| formula | symmetry | system | functional | remark | result | lab value |
|---|---|---|---|---|---|---|
| Pt3Al | I4/mcm | (101) surface | r²SCAN | on (101), nearest to Al and Pt | r2SCAN activation energy for dissociation of adsorbed H2O 0.42 eV; r2SCAN dissociative adsorption energy of H2O (adjacent fragments) -0.71 eV; ETS(H2O dissociation, r²SCAN) -0.2 eV | - |
| Fe23B6 | Cmmm | - | r²SCAN | - | volume magnetization μ0M 2.23 T; abs(P(EF)) 25 %; lowest energy among non-FM spin configurations, referenced to FM 55 meV per magnetic atom | Fe23B6 (Fm-3m): saturation magnetisation = 1.7 T (298 K) |
| La2Zr2O7 | Fd-3m | - | r²SCAN+rVV10 | - | density 6.06 g cm⁻³; energy above the lowest-energy combination of other phases -59 meV/atom; E_coh 7.52 eV/atom | density = 5940 kg/m³ |
| AlB2-type LuB2 (0001) | - | - | r²SCAN | - | surface energy σ 3.2 J/m² | - |